DFT results

Task: estimate the r2SCAN+rVV10 result for MoZrAlS5 (R3m) (remark: the magnetic order is undecided).
Answer: max. atomic moment 0.17 Bohr magnetons, net magnetization 0.01 T, magnitude of the spin polarisation P at the Fermi energy 39 % and min(E_non-FM) − EFM 0.0 meV per magnetic atom

Q: What does r2SCAN meta-GGA give for Sr2MnOS3 (P-1)?
A: The ρ is 3.56 g/cm³, the decomposition energy (negative if stable) is 84 meV per atom and the atomization energy per atom is 4.63 eV per atom.

Q: What does r2SCAN meta-GGA give for Zn2PdCo2 (I4/mmm) (remark: the magnetic order is undecided)?
A: The max. atomic moment is 1.92 Bohr magnetons, the net magnetization is 0.65 T, the magnitude of the spin polarisation P at the Fermi energy is 36 % and the min(E_non-FM) − EFM is 4 meV per magnetic atom.

Q: What does r2SCAN meta-GGA give for Cu5Si3 (C2/m)?
A: The formation energy is -0.01 eV per atom.

Task: estimate the r2SCAN meta-GGA result for TiCaSe2 (C2/m).
Answer: ρ 4.56 g/cm³, decomposition energy (negative if stable) 76 meV per atom, atomization energy per atom 4.68 eV per atom and DOS at the Fermi level 0.33 per eV per atom

Q: What does r2SCAN meta-GGA give for ZrGdO4 (P-1)?
A: The ρ is 6.94 g/cm³, the decomposition energy (negative if stable) is 84 meV per atom and the atomization energy per atom is 6.88 eV per atom.

Q: What does r2SCAN+U give for NiPdF4 (P21)?
A: The net magnetic moment μ is 0.00 μB per atom.

Q: What does r2SCAN meta-GGA give for L21 CrCo2Si?
A: The K0 is 245 GPa.